Simulation summary

Crystal & Space group & Theory & G$_{Hill}$ [GPa] & Isotropic Young's modulus in the Voigt–Reuss–Hill (VRH) scheme [GPa] & C$_{11}$ [GPa] & C$_{12}$ [GPa] & C$_{13}$ [GPa] & C$_{33}$ [GPa] \\
\hline
Hg1 Mg4 Te6 Zn1 & P3m1 & SevenNet-l3i5 (machine-learned potential) & 11.82 & 31.67 & 48.92 & 26.94 & 22.33 & 55.51 \\
Mo2 Nb1 V1 & P4/mmm & MACE-MPA-0 (machine-learned potential) & 63.49 & 175.1 & 330.2 & 260.7 & 145.1 & 415.6 \\